DFT results

Crystal  Space group  Case  Theory  Remark  dNN(N–As) at q = +3 [Å]  dNN(N–Se) at q = 0 [Å]  dNN(N–Se) at q = -1 [Å]
As2Se3 (arsenic(III) selenide)  C2/m, no. 12  N interstitial  r2SCAN+rVV10  this charge state isn't settled  1.84  1.79  1.81